Relaxed structures from a DFT study of the Mo adatom on Si-terminated C11b MoSi2(112)

They can include metastable forms and reference structures, such as a clean host or a free molecule. Learned potentials proposed many of the starting structures, and made any amorphous part.

A slab (Mo61Si150), relaxed in r2SCAN with the first 90 atoms held:
211
Lattice="13.5521 13.584 0 -13.5521 9.056 0 0 0 24" pbc="T T F"
Si -1.136 2.264 6.5
Si -5.653 6.792 6.5
Si -1.136 6.792 6.5
Si 3.382 6.792 6.5
Si -10.17 11.32 6.5
Si -5.653 11.32 6.5
Si -1.136 11.32 6.5
Si 3.382 11.32 6.5
Si 7.899 11.32 6.5
Si -5.653 15.848 6.5
Si -1.136 15.848 6.5
Si 3.382 15.848 6.5
Si 7.899 15.848 6.5
Si -1.136 20.376 6.5
Si 3.382 20.376 6.5
Si -2.29 4.528 7.168
Si 2.228 4.528 7.168
Si -11.325 9.056 7.168
Si -6.807 9.056 7.168
Si -2.29 9.056 7.168
Si 2.228 9.056 7.168
Si 6.745 9.056 7.168
Si -6.807 13.584 7.168
Si -2.29 13.584 7.168
Si 2.228 13.584 7.168
Si 6.745 13.584 7.168
Si 11.262 13.584 7.168
Si -2.29 18.112 7.168
Si 2.228 18.112 7.168
Si 6.745 18.112 7.168
Mo 1.113 2.264 7.814
Mo -7.921 6.792 7.814
Mo -3.404 6.792 7.814
Mo 1.113 6.792 7.814
Mo 5.631 6.792 7.814
Mo -7.921 11.32 7.814
Mo -3.404 11.32 7.814
Mo 1.113 11.32 7.814
Mo 5.631 11.32 7.814
Mo 10.148 11.32 7.814
Mo -3.404 15.848 7.814
Mo 1.113 15.848 7.814
Mo 5.631 15.848 7.814
Mo 10.148 15.848 7.814
Mo 1.113 20.376 7.814
Si -0.001 0 8.459
Si -4.518 4.528 8.459
Si -0.001 4.528 8.459
Si 4.516 4.528 8.459
Si -9.036 9.056 8.459
Si -4.518 9.056 8.459
Si -0.001 9.056 8.459
Si 4.516 9.056 8.459
Si 9.034 9.056 8.459
Si -4.518 13.584 8.459
Si -0.001 13.584 8.459
Si 4.516 13.584 8.459
Si 9.034 13.584 8.459
Si -0.001 18.112 8.459
Si 4.516 18.112 8.459
Si -1.155 2.264 9.128
Si -5.672 6.792 9.128
Si -1.155 6.792 9.128
Si 3.362 6.792 9.128
Si -10.19 11.32 9.128
Si -5.672 11.32 9.128
Si -1.155 11.32 9.128
Si 3.362 11.32 9.128
Si 7.88 11.32 9.128
Si -5.672 15.848 9.128
Si -1.155 15.848 9.128
Si 3.362 15.848 9.128
Si 7.88 15.848 9.128
Si -1.155 20.376 9.128
Si 3.362 20.376 9.128
Mo -2.269 4.528 9.773
Mo 2.248 4.528 9.773
Mo -11.304 9.056 9.773
Mo -6.787 9.056 9.773
Mo -2.269 9.056 9.773
Mo 2.248 9.056 9.773
Mo 6.765 9.056 9.773
Mo -6.787 13.584 9.773
Mo -2.269 13.584 9.773
Mo 2.248 13.584 9.773
Mo 6.765 13.584 9.773
Mo 11.283 13.584 9.773
Mo -2.269 18.112 9.773
Mo 2.248 18.112 9.773
Mo 6.765 18.112 9.773
Si 1.118 2.269 10.417
Si -7.916 6.792 10.421
Si -3.403 6.789 10.419
Si 1.129 6.786 10.429
Si 5.634 6.784 10.425
Si -7.922 11.329 10.385
Si -3.395 11.316 10.414
Si 1.119 11.325 10.417
Si 5.634 11.317 10.42
Si 10.149 11.315 10.414
Si -3.401 15.842 10.42
Si 5.635 15.847 10.418
Si 10.147 15.842 10.414
Si 1.117 15.851 10.417
Si 1.117 20.382 10.41
Si -4.538 4.527 11.097
Si -0.008 4.528 11.093
Si 4.482 4.53 11.092
Si -9.075 9.051 11.073
Si -4.543 9.056 11.093
Si -0.022 9.058 11.093
Si 4.496 9.052 11.093
Si 9.01 9.053 11.094
Si -4.547 13.579 11.088
Si -0.024 13.586 11.091
Si 4.494 13.586 11.091
Si 9.009 13.58 11.093
Si 13.54 13.587 11.1
Si -0.024 18.112 11.09
Si 4.493 18.115 11.091
Mo -1.151 2.261 11.724
Mo -5.669 6.794 11.749
Mo -1.144 6.802 11.723
Mo 3.376 6.81 11.73
Mo -10.178 11.304 11.742
Mo -5.659 11.316 11.715
Mo -1.141 11.326 11.733
Mo 3.375 11.324 11.731
Mo 7.891 11.318 11.737
Mo -5.662 15.847 11.746
Mo 3.374 15.847 11.732
Mo 7.887 15.846 11.736
Mo -1.145 15.854 11.734
Mo -1.148 20.377 11.729
Mo 3.363 20.366 11.73
Si -2.274 4.523 12.324
Si -2.289 9.041 12.313
Si 6.737 9.039 12.316
Si -6.809 9.052 12.325
Si 2.224 9.086 12.305
Si -6.811 13.59 12.341
Si -2.291 13.575 12.314
Si 2.224 13.604 12.313
Si 6.74 13.566 12.314
Si 11.256 13.567 12.31
Si -2.295 18.098 12.313
Si 2.224 18.123 12.313
Si 6.74 18.096 12.317
Si -11.315 9.079 12.392
Si 2.255 4.53 12.495
Si -7.91 11.309 13.018
Si 1.102 20.368 13.132
Si -3.394 2.279 13.188
Si 1.098 2.277 13.174
Si -7.927 6.819 13.18
Si -3.382 6.801 13.222
Si 1.132 6.754 13.18
Si 5.637 6.8 13.216
Si -3.386 11.341 13.192
Si 1.131 11.307 13.197
Si 5.645 11.324 13.203
Si 10.157 11.334 13.201
Si 1.13 15.839 13.198
Si -3.393 15.867 13.225
Si 5.64 15.858 13.195
Mo -4.565 4.522 13.64
Mo -0.094 4.538 13.598
Mo -9.065 9.056 13.635
Mo -4.568 9.057 13.646
Mo -0.057 9.074 13.642
Mo 4.464 9.057 13.639
Mo 8.985 9.053 13.642
Mo -9.012 13.576 13.609
Mo -4.554 13.577 13.63
Mo -0.05 13.6 13.64
Mo 4.467 13.581 13.642
Mo 8.983 13.579 13.645
Mo 13.494 13.576 13.634
Mo -0.051 18.124 13.64
Mo 4.463 18.112 13.642
Si -1.106 2.324 14.297
Si -5.664 6.839 14.315
Si -1.114 6.839 14.3
Si -5.654 11.349 14.308
Si 3.399 11.251 14.316
Si -1.109 11.389 14.313
Si 7.897 11.361 14.318
Si -10.199 11.514 14.342
Si 3.389 15.787 14.313
Si -5.673 15.857 14.313
Si -1.121 15.912 14.313
Si 7.897 15.903 14.313
Si 3.392 20.344 14.298
Si -1.112 20.441 14.312
Si 3.406 6.638 14.352
Si 2.15 8.664 14.698
Si -2.374 9.362 14.745
Si 2.147 13.271 14.744
Si 11.196 13.865 14.737
Si 2.156 17.839 14.745
Si -2.369 18.416 14.743
Si -6.885 4.771 14.755
Si -2.358 4.77 14.769
Si -6.836 9.216 14.827
Si 6.669 9.254 14.753
Si 6.673 13.824 14.751
Si -2.369 13.855 14.755
Si -11.421 8.731 14.897
Si -6.84 13.592 14.858
Mo -7.917 11.343 15.502
Si -9.888 9.975 16.111

A slab (Mo61Si150), relaxed in r2SCAN with the first 90 atoms held:
211
Lattice="13.5521 13.584 0 -13.5521 9.056 0 0 0 24" pbc="T T F"
Si -1.136 2.264 6.5
Si -5.653 6.792 6.5
Si -1.136 6.792 6.5
Si 3.382 6.792 6.5
Si -10.17 11.32 6.5
Si -5.653 11.32 6.5
Si -1.136 11.32 6.5
Si 3.382 11.32 6.5
Si 7.899 11.32 6.5
Si -5.653 15.848 6.5
Si -1.136 15.848 6.5
Si 3.382 15.848 6.5
Si 7.899 15.848 6.5
Si -1.136 20.376 6.5
Si 3.382 20.376 6.5
Si -2.29 4.528 7.168
Si 2.228 4.528 7.168
Si -11.325 9.056 7.168
Si -6.807 9.056 7.168
Si -2.29 9.056 7.168
Si 2.228 9.056 7.168
Si 6.745 9.056 7.168
Si -6.807 13.584 7.168
Si -2.29 13.584 7.168
Si 2.228 13.584 7.168
Si 6.745 13.584 7.168
Si 11.262 13.584 7.168
Si -2.29 18.112 7.168
Si 2.228 18.112 7.168
Si 6.745 18.112 7.168
Mo 1.113 2.264 7.814
Mo -7.921 6.792 7.814
Mo -3.404 6.792 7.814
Mo 1.113 6.792 7.814
Mo 5.631 6.792 7.814
Mo -7.921 11.32 7.814
Mo -3.404 11.32 7.814
Mo 1.113 11.32 7.814
Mo 5.631 11.32 7.814
Mo 10.148 11.32 7.814
Mo -3.404 15.848 7.814
Mo 1.113 15.848 7.814
Mo 5.631 15.848 7.814
Mo 10.148 15.848 7.814
Mo 1.113 20.376 7.814
Si -0.001 0 8.459
Si -4.518 4.528 8.459
Si -0.001 4.528 8.459
Si 4.516 4.528 8.459
Si -9.036 9.056 8.459
Si -4.518 9.056 8.459
Si -0.001 9.056 8.459
Si 4.516 9.056 8.459
Si 9.034 9.056 8.459
Si -4.518 13.584 8.459
Si -0.001 13.584 8.459
Si 4.516 13.584 8.459
Si 9.034 13.584 8.459
Si -0.001 18.112 8.459
Si 4.516 18.112 8.459
Si -1.155 2.264 9.128
Si -5.672 6.792 9.128
Si -1.155 6.792 9.128
Si 3.362 6.792 9.128
Si -10.19 11.32 9.128
Si -5.672 11.32 9.128
Si -1.155 11.32 9.128
Si 3.362 11.32 9.128
Si 7.88 11.32 9.128
Si -5.672 15.848 9.128
Si -1.155 15.848 9.128
Si 3.362 15.848 9.128
Si 7.88 15.848 9.128
Si -1.155 20.376 9.128
Si 3.362 20.376 9.128
Mo -2.269 4.528 9.773
Mo 2.248 4.528 9.773
Mo -11.304 9.056 9.773
Mo -6.787 9.056 9.773
Mo -2.269 9.056 9.773
Mo 2.248 9.056 9.773
Mo 6.765 9.056 9.773
Mo -6.787 13.584 9.773
Mo -2.269 13.584 9.773
Mo 2.248 13.584 9.773
Mo 6.765 13.584 9.773
Mo 11.283 13.584 9.773
Mo -2.269 18.112 9.773
Mo 2.248 18.112 9.773
Mo 6.765 18.112 9.773
Si 1.123 2.266 10.421
Si -7.918 6.791 10.417
Si -3.396 6.788 10.421
Si 1.124 6.787 10.427
Si 5.64 6.789 10.413
Si -7.906 11.318 10.414
Si -3.396 11.315 10.417
Si 1.116 11.313 10.419
Si 5.634 11.312 10.416
Si 10.151 11.315 10.417
Si -3.397 15.842 10.416
Si 1.116 15.843 10.417
Si 5.634 15.843 10.416
Si 10.154 15.843 10.417
Si 1.116 20.373 10.416
Si 4.49 4.528 10.978
Si -4.548 4.528 11.088
Si -0.022 4.529 11.094
Si -0.022 9.049 11.102
Si -9.062 9.062 11.099
Si -4.541 9.057 11.092
Si 4.49 9.051 11.096
Si 9.009 9.054 11.095
Si -4.547 13.581 11.092
Si -0.027 13.581 11.093
Si 4.491 13.581 11.092
Si 9.008 13.583 11.091
Si 13.528 13.587 11.096
Si -0.026 18.111 11.092
Si 4.49 18.113 11.092
Mo -1.144 2.262 11.737
Mo -5.665 6.795 11.736
Mo -1.149 6.796 11.737
Mo 3.376 6.789 11.747
Mo -5.648 11.316 11.728
Mo -1.144 11.321 11.742
Mo 3.373 11.316 11.736
Mo 7.89 11.32 11.736
Mo -1.145 15.849 11.741
Mo 3.373 15.849 11.736
Mo 7.889 15.849 11.736
Mo -5.655 15.85 11.726
Mo -1.145 20.378 11.739
Mo 3.372 20.383 11.74
Mo -10.17 11.328 11.764
Si -2.306 4.513 12.305
Si 2.213 4.547 12.35
Si -6.808 9.043 12.319
Si -2.29 9.04 12.316
Si 2.221 9.025 12.323
Si 6.737 9.04 12.318
Si -11.33 9.052 12.319
Si -2.301 13.57 12.317
Si 2.222 13.567 12.313
Si 6.738 13.568 12.315
Si 11.257 13.571 12.315
Si -2.298 18.098 12.316
Si 2.222 18.1 12.317
Si 6.736 18.101 12.314
Si -6.781 13.59 12.375
Si 5.646 6.801 13.134
Si -7.902 11.333 13.104
Si -3.399 2.287 13.189
Si 1.161 2.302 13.235
Si -7.914 6.823 13.195
Si -3.402 6.819 13.187
Si -3.401 11.344 13.202
Si 1.132 11.335 13.197
Si 5.637 11.331 13.195
Si 10.155 11.34 13.19
Si -3.402 15.87 13.203
Si 1.126 15.87 13.193
Si 5.64 15.869 13.193
Si 1.124 20.401 13.189
Si 1.186 6.791 13.304
Mo 4.499 4.533 13.52
Mo -4.584 4.532 13.642
Mo -0.072 4.532 13.631
Mo -4.576 9.059 13.648
Mo -0.056 13.585 13.645
Mo 4.46 13.583 13.644
Mo 8.975 13.586 13.644
Mo 13.495 13.592 13.649
Mo -0.056 18.117 13.643
Mo 4.459 18.117 13.645
Mo 4.462 9.043 13.653
Mo -9.09 9.075 13.662
Mo -0.052 9.057 13.65
Mo 8.969 9.053 13.651
Mo -4.574 13.585 13.656
Si -1.122 2.342 14.313
Si -10.155 6.869 14.321
Si -5.646 6.868 14.316
Si -1.113 6.859 14.309
Si -5.678 11.426 14.305
Si -1.107 11.389 14.32
Si 3.396 11.378 14.316
Si 7.911 11.393 14.315
Si -5.679 15.88 14.29
Si -1.114 15.917 14.32
Si 3.396 15.919 14.317
Si 7.911 15.919 14.317
Si -1.123 20.449 14.318
Si 3.405 6.774 14.461
Si -10.128 11.428 14.473
Si -6.901 4.852 14.748
Si -2.391 4.857 14.724
Si -11.42 9.37 14.744
Si -2.38 9.385 14.745
Si -2.383 13.905 14.748
Si 2.142 13.898 14.744
Si 6.656 13.9 14.746
Si 11.17 13.917 14.748
Si -2.383 18.43 14.745
Si 2.149 9.343 14.756
Si -6.888 9.386 14.757
Si 6.654 9.389 14.755
Si 2.135 18.438 14.751
Si -6.928 13.921 15.025
Si 1.844 4.637 15.106
Mo 4.107 4.599 15.807

A slab (Mo61Si150), relaxed in r2SCAN with the first 90 atoms held:
211
Lattice="13.5521 13.584 0 -13.5521 9.056 0 0 0 24" pbc="T T F"
Si -1.136 2.264 6.5
Si -5.653 6.792 6.5
Si -1.136 6.792 6.5
Si 3.382 6.792 6.5
Si -10.17 11.32 6.5
Si -5.653 11.32 6.5
Si -1.136 11.32 6.5
Si 3.382 11.32 6.5
Si 7.899 11.32 6.5
Si -5.653 15.848 6.5
Si -1.136 15.848 6.5
Si 3.382 15.848 6.5
Si 7.899 15.848 6.5
Si -1.136 20.376 6.5
Si 3.382 20.376 6.5
Si -2.29 4.528 7.168
Si 2.228 4.528 7.168
Si -11.325 9.056 7.168
Si -6.807 9.056 7.168
Si -2.29 9.056 7.168
Si 2.228 9.056 7.168
Si 6.745 9.056 7.168
Si -6.807 13.584 7.168
Si -2.29 13.584 7.168
Si 2.228 13.584 7.168
Si 6.745 13.584 7.168
Si 11.262 13.584 7.168
Si -2.29 18.112 7.168
Si 2.228 18.112 7.168
Si 6.745 18.112 7.168
Mo 1.113 2.264 7.814
Mo -7.921 6.792 7.814
Mo -3.404 6.792 7.814
Mo 1.113 6.792 7.814
Mo 5.631 6.792 7.814
Mo -7.921 11.32 7.814
Mo -3.404 11.32 7.814
Mo 1.113 11.32 7.814
Mo 5.631 11.32 7.814
Mo 10.148 11.32 7.814
Mo -3.404 15.848 7.814
Mo 1.113 15.848 7.814
Mo 5.631 15.848 7.814
Mo 10.148 15.848 7.814
Mo 1.113 20.376 7.814
Si -0.001 0 8.459
Si -4.518 4.528 8.459
Si -0.001 4.528 8.459
Si 4.516 4.528 8.459
Si -9.036 9.056 8.459
Si -4.518 9.056 8.459
Si -0.001 9.056 8.459
Si 4.516 9.056 8.459
Si 9.034 9.056 8.459
Si -4.518 13.584 8.459
Si -0.001 13.584 8.459
Si 4.516 13.584 8.459
Si 9.034 13.584 8.459
Si -0.001 18.112 8.459
Si 4.516 18.112 8.459
Si -1.155 2.264 9.128
Si -5.672 6.792 9.128
Si -1.155 6.792 9.128
Si 3.362 6.792 9.128
Si -10.19 11.32 9.128
Si -5.672 11.32 9.128
Si -1.155 11.32 9.128
Si 3.362 11.32 9.128
Si 7.88 11.32 9.128
Si -5.672 15.848 9.128
Si -1.155 15.848 9.128
Si 3.362 15.848 9.128
Si 7.88 15.848 9.128
Si -1.155 20.376 9.128
Si 3.362 20.376 9.128
Mo -2.269 4.528 9.773
Mo 2.248 4.528 9.773
Mo -11.304 9.056 9.773
Mo -6.787 9.056 9.773
Mo -2.269 9.056 9.773
Mo 2.248 9.056 9.773
Mo 6.765 9.056 9.773
Mo -6.787 13.584 9.773
Mo -2.269 13.584 9.773
Mo 2.248 13.584 9.773
Mo 6.765 13.584 9.773
Mo 11.283 13.584 9.773
Mo -2.269 18.112 9.773
Mo 2.248 18.112 9.773
Mo 6.765 18.112 9.773
Si 1.121 2.261 10.386
Si -7.914 6.794 10.416
Si -3.399 6.787 10.417
Si 1.12 6.802 10.416
Si 5.634 6.804 10.421
Si -7.927 11.326 10.394
Si -3.404 11.317 10.416
Si 1.118 11.324 10.42
Si 5.635 11.328 10.417
Si 10.155 11.319 10.416
Si -3.4 15.842 10.422
Si 1.117 15.845 10.424
Si 5.635 15.85 10.416
Si 10.141 15.845 10.402
Si 1.121 20.366 10.418
Si -4.539 4.522 11.094
Si -0.017 4.536 11.091
Si 4.487 4.54 11.062
Si -9.06 9.054 11.071
Si -4.552 9.056 11.095
Si -0.026 9.058 11.093
Si 4.494 9.07 11.088
Si 9.012 9.059 11.092
Si -4.552 13.577 11.107
Si -0.029 13.582 11.096
Si 4.494 13.587 11.089
Si 9.014 13.582 11.092
Si 13.541 13.574 11.096
Si -0.024 18.106 11.097
Si 4.498 18.104 11.088
Mo -1.138 2.262 11.721
Mo -5.663 6.78 11.742
Mo -1.142 6.792 11.729
Mo 3.37 6.821 11.716
Mo -1.153 11.322 11.737
Mo 3.372 11.33 11.728
Mo 7.894 11.319 11.732
Mo -1.152 15.845 11.739
Mo 3.376 15.849 11.725
Mo 7.892 15.838 11.733
Mo -5.66 15.85 11.739
Mo -1.138 20.375 11.738
Mo 3.376 20.359 11.723
Mo -10.178 11.33 11.766
Mo -5.679 11.31 11.761
Si -2.288 4.51 12.315
Si 2.237 4.6 12.349
Si -2.295 9.028 12.317
Si 2.216 9.088 12.309
Si 6.74 9.079 12.313
Si -6.83 13.649 12.339
Si -2.306 13.568 12.32
Si 2.216 13.604 12.311
Si 6.742 13.596 12.311
Si 11.269 13.57 12.316
Si -2.293 18.093 12.313
Si 2.222 18.089 12.311
Si 6.742 18.119 12.315
Si -11.298 8.979 12.351
Si -6.817 9.037 12.359
Si 1.061 2.294 12.99
Si -7.963 11.271 12.998
Si -3.377 2.26 13.191
Si -7.909 6.751 13.17
Si -3.366 6.785 13.19
Si 1.123 6.787 13.219
Si 5.644 6.799 13.207
Si -3.367 11.327 13.165
Si 1.128 11.321 13.22
Si 5.638 11.311 13.205
Si 10.169 11.333 13.183
Si 5.632 15.822 13.202
Si -3.398 15.86 13.19
Si 1.138 20.384 13.225
Si 1.139 15.848 13.258
Mo -0.028 0.028 13.642
Mo -4.557 4.497 13.641
Mo -0.038 4.52 13.635
Mo 4.449 4.608 13.598
Mo -9.066 9.016 13.636
Mo -4.567 9.027 13.649
Mo -0.059 9.065 13.642
Mo 4.461 9.084 13.635
Mo 8.986 9.056 13.642
Mo -0.062 13.586 13.643
Mo 4.467 13.591 13.634
Mo 8.994 13.57 13.641
Mo -0.056 18.112 13.644
Mo 4.473 18.106 13.634
Mo -4.588 13.56 13.67
Si -1.127 2.319 14.308
Si -5.582 6.662 14.308
Si 3.375 6.747 14.304
Si -10.146 6.832 14.318
Si -1.117 6.835 14.319
Si -5.505 11.221 14.341
Si 3.367 11.295 14.31
Si 7.919 11.257 14.311
Si -1.122 11.38 14.323
Si -5.622 15.782 14.332
Si 7.929 15.763 14.312
Si -1.126 15.91 14.316
Si 3.356 15.85 14.312
Si -1.102 20.454 14.322
Si 2.209 3.939 14.715
Si 6.655 8.735 14.738
Si 2.154 8.803 14.736
Si -11.364 9.79 14.679
Si -7.041 12.945 14.721
Si 6.662 13.281 14.741
Si 2.165 13.452 14.748
Si 6.661 17.752 14.743
Si 2.162 18.339 14.74
Si -2.362 18.406 14.741
Si -2.335 4.741 14.755
Si -2.372 9.345 14.753
Si 11.214 13.812 14.752
Si -2.382 13.885 14.753
Si -6.844 8.511 14.871
Mo -9.501 11.341 15.007
Si -8.447 9.5 16.166

A slab (Mo61Si150), relaxed in r2SCAN with the first 90 atoms held:
211
Lattice="13.5521 13.584 0 -13.5521 9.056 0 0 0 24" pbc="T T F"
Si -1.136 2.264 6.5
Si -5.653 6.792 6.5
Si -1.136 6.792 6.5
Si 3.382 6.792 6.5
Si -10.17 11.32 6.5
Si -5.653 11.32 6.5
Si -1.136 11.32 6.5
Si 3.382 11.32 6.5
Si 7.899 11.32 6.5
Si -5.653 15.848 6.5
Si -1.136 15.848 6.5
Si 3.382 15.848 6.5
Si 7.899 15.848 6.5
Si -1.136 20.376 6.5
Si 3.382 20.376 6.5
Si -2.29 4.528 7.168
Si 2.228 4.528 7.168
Si -11.325 9.056 7.168
Si -6.807 9.056 7.168
Si -2.29 9.056 7.168
Si 2.228 9.056 7.168
Si 6.745 9.056 7.168
Si -6.807 13.584 7.168
Si -2.29 13.584 7.168
Si 2.228 13.584 7.168
Si 6.745 13.584 7.168
Si 11.262 13.584 7.168
Si -2.29 18.112 7.168
Si 2.228 18.112 7.168
Si 6.745 18.112 7.168
Mo 1.113 2.264 7.814
Mo -7.921 6.792 7.814
Mo -3.404 6.792 7.814
Mo 1.113 6.792 7.814
Mo 5.631 6.792 7.814
Mo -7.921 11.32 7.814
Mo -3.404 11.32 7.814
Mo 1.113 11.32 7.814
Mo 5.631 11.32 7.814
Mo 10.148 11.32 7.814
Mo -3.404 15.848 7.814
Mo 1.113 15.848 7.814
Mo 5.631 15.848 7.814
Mo 10.148 15.848 7.814
Mo 1.113 20.376 7.814
Si -0.001 0 8.459
Si -4.518 4.528 8.459
Si -0.001 4.528 8.459
Si 4.516 4.528 8.459
Si -9.036 9.056 8.459
Si -4.518 9.056 8.459
Si -0.001 9.056 8.459
Si 4.516 9.056 8.459
Si 9.034 9.056 8.459
Si -4.518 13.584 8.459
Si -0.001 13.584 8.459
Si 4.516 13.584 8.459
Si 9.034 13.584 8.459
Si -0.001 18.112 8.459
Si 4.516 18.112 8.459
Si -1.155 2.264 9.128
Si -5.672 6.792 9.128
Si -1.155 6.792 9.128
Si 3.362 6.792 9.128
Si -10.19 11.32 9.128
Si -5.672 11.32 9.128
Si -1.155 11.32 9.128
Si 3.362 11.32 9.128
Si 7.88 11.32 9.128
Si -5.672 15.848 9.128
Si -1.155 15.848 9.128
Si 3.362 15.848 9.128
Si 7.88 15.848 9.128
Si -1.155 20.376 9.128
Si 3.362 20.376 9.128
Mo -2.269 4.528 9.773
Mo 2.248 4.528 9.773
Mo -11.304 9.056 9.773
Mo -6.787 9.056 9.773
Mo -2.269 9.056 9.773
Mo 2.248 9.056 9.773
Mo 6.765 9.056 9.773
Mo -6.787 13.584 9.773
Mo -2.269 13.584 9.773
Mo 2.248 13.584 9.773
Mo 6.765 13.584 9.773
Mo 11.283 13.584 9.773
Mo -2.269 18.112 9.773
Mo 2.248 18.112 9.773
Mo 6.765 18.112 9.773
Si -3.399 2.271 10.416
Si 1.116 2.264 10.416
Si -7.917 6.782 10.396
Si -3.409 6.799 10.379
Si 1.116 6.788 10.419
Si 5.634 6.786 10.415
Si -7.917 11.309 10.41
Si -3.395 11.322 10.409
Si 1.119 11.316 10.414
Si 5.636 11.314 10.415
Si 10.152 11.323 10.413
Si -3.401 15.848 10.412
Si 1.118 15.845 10.412
Si 5.637 15.839 10.411
Si 1.114 20.376 10.409
Si -4.539 9.073 11.044
Si -4.546 4.536 11.099
Si -0.031 4.532 11.101
Si 4.492 4.522 11.097
Si -9.046 9.045 11.106
Si -0.029 9.056 11.089
Si 4.49 9.051 11.093
Si 9.01 9.059 11.089
Si -4.541 13.59 11.094
Si -0.023 13.587 11.091
Si 4.495 13.579 11.089
Si 9.013 13.587 11.094
Si 13.532 13.589 11.097
Si -0.027 18.115 11.089
Si 4.489 18.092 11.077
Mo -1.147 2.269 11.744
Mo -5.668 6.791 11.717
Mo -1.164 6.795 11.743
Mo 3.372 6.786 11.742
Mo -10.17 11.307 11.744
Mo -1.145 11.332 11.74
Mo 3.375 11.319 11.735
Mo 7.893 11.325 11.735
Mo 3.37 15.836 11.727
Mo -5.661 15.854 11.736
Mo -1.144 15.854 11.737
Mo 7.896 15.855 11.744
Mo -1.142 20.377 11.741
Mo 3.378 20.367 11.735
Mo -5.672 11.327 11.753
Si 2.221 4.503 12.325
Si -2.304 4.563 12.343
Si -11.305 9.037 12.328
Si 2.222 9.04 12.319
Si 6.741 9.046 12.315
Si -2.277 9.058 12.332
Si -6.809 13.572 12.325
Si -2.288 13.591 12.311
Si 2.226 13.571 12.314
Si 6.744 13.57 12.318
Si 11.262 13.606 12.319
Si -2.292 18.119 12.312
Si 2.217 18.095 12.311
Si 6.742 18.085 12.329
Si -6.792 9.028 12.375
Si -3.481 6.798 13.011
Si -7.943 6.709 13.08
Si -3.407 2.278 13.186
Si 1.127 2.279 13.201
Si 1.112 6.809 13.197
Si 5.641 6.815 13.188
Si -7.915 11.321 13.154
Si 1.132 11.334 13.192
Si 5.643 11.342 13.191
Si 10.165 11.328 13.18
Si -3.348 11.365 13.184
Si -3.386 15.87 13.183
Si 1.128 15.861 13.189
Si 5.64 15.861 13.191
Si 1.13 20.382 13.186
Mo -4.517 9.114 13.558
Mo -0.053 9.053 13.641
Mo 4.458 9.056 13.647
Mo 8.986 9.069 13.644
Mo -0.052 13.594 13.647
Mo 4.463 13.579 13.639
Mo 8.986 13.601 13.649
Mo 13.509 13.576 13.647
Mo -0.056 18.111 13.646
Mo 4.435 18.068 13.61
Mo -0.079 4.533 13.653
Mo 4.466 4.51 13.653
Mo -4.612 4.584 13.666
Mo -9.018 9.015 13.674
Mo -4.568 13.604 13.65
Si -1.117 2.198 14.32
Si -10.188 6.828 14.315
Si -1.205 6.833 14.332
Si 3.402 6.855 14.321
Si -10.15 11.35 14.32
Si -5.546 11.4 14.322
Si -1.103 11.39 14.325
Si 3.384 11.378 14.314
Si 7.918 11.399 14.317
Si -5.639 15.935 14.317
Si -1.136 15.882 14.314
Si 3.375 15.884 14.308
Si 7.91 15.952 14.331
Si -1.128 20.356 14.32
Mo -6.019 7.349 14.59
Si -6.941 4.998 14.728
Si 6.653 13.938 14.749
Si -2.393 4.166 14.785
Si 2.122 4.862 14.76
Si -11.358 9.275 14.778
Si 2.131 9.334 14.762
Si -2.331 9.38 14.832
Si 6.655 9.391 14.75
Si 11.19 13.389 14.765
Si -2.364 13.781 14.762
Si 2.156 13.83 14.761
Si -6.898 13.938 14.759
Si -2.361 18.127 14.771
Si 2.167 18.304 14.759
Si -6.914 9.601 15.037
Si -3.585 7.323 15.401
